Calculated properties

With DD-PBE0 on HSE06 geometries, we obtain for interstitial B in zinc-blende SiGe (F-43m) (an ordered alloy, charge 0, spin 1/2, about Cs symmetry, nucleus: Ge with 1 B at 1.98 Å and 2 Si at 2.32 Å, with the most spin) (remark: this charge is never the stable one; the isotropic part lacks core polarization) an isotropic ⁷³Ge hyperfine coupling a of -55.0 MHz and an axial ⁷³Ge hyperfine coupling b (A∥ = a + 2b) of -19.6 MHz.
Calculations on Vac_Ge in rutile GeO2 (charge 0, spin 1, about Cs symmetry, nucleus: Ge with 6 O at 1.73 to 2.17 Å, 2.96 Å from the atom with the most spin) with r2SCAN on HSE06 geometries (remark: a lower, rearranged state exists; the state is in doubt; the ground state is unsure; the isotropic part lacks core polarization) yield an isotropic ⁷³Ge hyperfine coupling a of 5.72 MHz and an axial ⁷³Ge hyperfine coupling b (A∥ = a + 2b) of -0.41 MHz.
Calculations on a vacancy of Ge in diamond-cubic Ge (Fd-3m) (at the measured lattice, charge -2, spin 1, about C3v symmetry, nucleus: Ge with 4 Ge at 2.45 to 2.51 Å, 2.51 Å from the atom with the most spin, mean of 6 alike) with PBEsol on HSE06 geometries (remark: the ground state is unsure; probably depends on the cell's size; sensitive to the k-mesh; rough, as it's sensitive to the k-mesh; the isotropic part lacks core polarization) yield an isotropic ⁷³Ge hyperfine coupling a of -6.14 MHz and an axial ⁷³Ge hyperfine coupling b (A∥ = a + 2b) of -1.16 MHz.